DFT results

With mBJ, we obtain for Ca4Te3Se in Pm-3m an electron effective mass of 0.40 electron masses.

With LDA, we obtain for KCs3BrICl2 in P4/mmm an electron effective mass of 0.44 electron masses.

With PBEsol, we obtain for cubic BaTiO3 in Pm-3m (+2.4% biaxial strain in the (001) plane, other dimensions held) an electron effective mass of 0.60 electron masses. In the lab, BaTiO3 (P4mm) shows an electron mass of 6.5 m_e (n-type).

Calculations on Li2MnO2F in Cc with PBEsol (remark: doubtful: the gap is so narrow that the bands may be inverted) yield an electron effective mass of 0.59 electron masses.